First-principles data

| formula | system | method | remark | shortest Cl–Zn bond length to the surface [Å] | maximum Cl–Zn bond distance to the substrate [Å] | vertical distance above the highest heavy atom of the adsorbate-free surface [Å] |
|---|---|---|---|---|---|---|
| bare amorphous InGaZnO4 | Cl atom (bonded to 2 Zn of the surface) of reacted MoO2Cl2 (split into ClMoO2 (on Ga and O) and Cl (on Zn)), coverage 0.86 per nm² | r²SCAN+rVV10 | one small patch, and a learned potential made the glass; other products may be lower | 2.28 | 2.45 | 0.3 |